First-principles data

tetragonal MgPtRhSc (No. 129)
functional: PBEsol
remark: doubtful
energy relative to the ordered F-43m structure: -15.36 meV per atom

tetragonal CuMgRuTa (No. 129)
functional: PET-OMAD-S (machine-learned potential)
energy relative to the ordered F-43m structure: -96.13 meV per atom